Li2SiSSe2 (Cmc21) | GGA-PBEsol | hole conductivity effective mass (directional harmonic mean): 0.798 m₀ | polycrystalline shear modulus in the Voigt-Reuss-Hill approximation: 12.32 GPa | polycrystalline Young's modulus (Hill): 32.98 GPa | Poisson's ratio (Hill): 0.338 | longitudinal acoustic velocity (polycrystalline average): 4.093 km/s
monoclinic Sr2AgAuO4 (C2/m) | TM | hole conductivity effective mass (directional harmonic mean): 0.629 m₀ | mixing energy relative to SrAuO2 and SrAgO2 in the C2/m structure: 23.43 meV atom⁻¹
YGaAl2N4 (P-42m) | AM05 | hole conductivity effective mass (directional harmonic mean): 1.626 m₀
ZrGeO4 (I41/amd) | LAK | hole conductivity effective mass (directional harmonic mean): 2.631 m₀
triclinic Zr2TaNb5Se12 (P1) | SCAN+rVV10 (remark: doubtful) | hole conductivity effective mass (directional harmonic mean): 3.903 m₀
monoclinic InGaV2O8 (C2/m) | DFT-LDA (remark: doubtful) | hole conductivity effective mass (directional harmonic mean): 1.422 m₀
rhombohedral CsNa2LaCl6 (R3) | WC (remark: doubtful) | hole conductivity effective mass (directional harmonic mean): 2.972 m₀
SrLaPS (R3m) | GGA-PBEsol | hole conductivity effective mass (directional harmonic mean): 0.612 m₀